F diffusion toward the bulk at the Si-terminated Mo3Si(110) surface, the most weakly bound atom of an adsorbed layer of 10.3 F atoms/nm² (7 per cell), with the others left on the surface, from its most stable site on the surface to that up to 2.15 Å deep | RPBE + harmonic transition-state theory on rescaled rev-vdW-DF2 geometries and vibrations (remark: not checked against measurements; metastable, as a structure with another adatom moved lies lower; the saddle leads to a state with another adatom moved) | log10 of the rate coefficient in 1/s at 200 °C -43.1 | log10 of the rate coefficient in 1/s at 300 °C -33.4 | log10 of the rate coefficient in 1/s at 400 °C -26.6
an As dangling bond (backed by three Ga) near the interface of HfO2 on GaAs(110), 1.3 Å into the GaAs from interface 1, the upper (110) face of GaAs against HfO2, total charge +1, reaction: As-H + H on an anion → bare As + H2 | r²SCAN + harmonic transition-state theory (remark: one path at one site in one model; HSE06 and r2SCAN have different tops; only H's modes are counted; no tunnelling; not checked against measurements) | hydrogen/deuterium rate ratio of the forward reaction at 125 °C 3.9 | hydrogen/deuterium rate ratio of the forward reaction at 400 °C 2.4
non-crystalline WO3, reaction W-O + H2 → W-H + H-O of one molecule with one W-O bond, at one 1.69 Å bond picked as typical, with the attacked W bonded to 5 O, and the leaving O to 1 W | r²SCAN+rVV10 (remark: a learned potential made the glass; its cells are open ones, with large voids) | zero-point correction ΔE_ZPE for the intact molecule adjacent to the bond before reaction (vs. isolated molecule and pristine glass) 0.07 eV
fcc Cu Σ9 (221)/[1-10] symmetric tilt GB with S substituted for Cu, one S atom per 0.39 nm² of boundary, pulled along its normal at 0 K with the lateral lattice held, 80-site bicrystal 5.1 Å across at its narrowest with boundaries 12 Å apart, strain counted from the clean bicrystal's length, tension positive | RPBE | σnn(ε = 0%) -0.6 GPa | σnn(ε = 3%) 3.4 GPa | σnn(ε = 6%) 6.3 GPa | σnn(ε = 9%) 8.1 GPa | σnn(ε = 10.5%) 8.6 GPa
dissociation of adsorbed H2O into adsorbed OH and H on Cl-precovered Mo(110) (8.9 Cl atoms per nm²), 1.12 nm² cell | r²SCAN+rVV10//rev-vdW-DF2 (remark: not checked against measurements; the layer rearranges into a higher form than its reference, and a lower one may exist) | ΔEr (each adsorbed species calculated separately) -0.98 eV
monoclinic HfO2(001) after fluorination, with 7.6 F atoms/nm² in bridge sites, C atom (bonded to 3 H and N; one of 6 alike) of intact adsorbed HfCp(NMe2)3, coverage 0.95 per nm² | r²SCAN ΔSCF on r²SCAN+rVV10 geometries (remark: not checked against measurements; one of several forms of this termination; the surface is metastable, as it has a lower form) | ΔBE(C 1s) vs. C bonded to 3 H and 1 N in HfCp(NMe2)3(g) -0.07 eV | initial-state C 1s CLS (ref.: C bonded to 3 H and N in gas-phase HfCp(NMe2)3) 0.92 eV | C 1s binding energy shift due to final-state effects (reference: C attached to 3 H and one N in an isolated CpHf(NMe2)3 molecule) -0.99 eV
Ta_i in amorphous Al2O3, charge +3, Fermi level at mid-gap, mean over cells' lowest sites | r²SCAN (remark: not checked against measurements; a learned potential made the glass) | solution energy with bulk tantalum as the reference state 1.46 eV | solution energy relative to an isolated Ta atom -6.46 eV
non-crystalline In-Ga oxide of metal composition In:Ga = 3:1, O atom (neighbours Ga at 1.97 Å (which has 6 O), In at 2.10 Å (5 O), In at 2.19 Å (6 O), In at 2.29 Å (6 O)), defect-free, quenched sample 7, 1 eV broadening, energy scale calibrated to ZnO's measured peak | r²SCAN with a full core hole (remark: such values missed their lab check; a learned potential made the glass) | O K-edge onset energy (σ = 0.25 Mb) 532.07 eV | O K-edge absorption centroid position in the 528–548 eV window 538.55 eV | oxygen K-edge absorption peak energy (1st of 2 peaks) 534.1 eV | O K-edge absorption peak energy (2nd of 2 peaks) 539.0 eV